Calculated properties

HLE16 run on orthorhombic ordered BaSe0.8Te0.2 (Immm) finished: hole effective mass (harmonic mean over directions) = 0.837 m_0
GGA-PBEsol run on Mg2CdSe2Te (Cmc21) finished: hole effective mass (harmonic mean over directions) = 0.428 m_0, G_H = 13.65 GPa, VRH-averaged elastic modulus E = 37.17 GPa, ν (Hill average) = 0.361, v_L (polycrystal) = 3.829 km s⁻¹
r²SCAN run on Pb4SSe3 (Pmmm) (remark: doubtful) finished: hole effective mass (harmonic mean over directions) = 0.131 m_0
LDA+SOC run on trigonal NaRhSe2 (P-3m1) finished: hole effective mass (harmonic mean over directions) = 1.540 m_0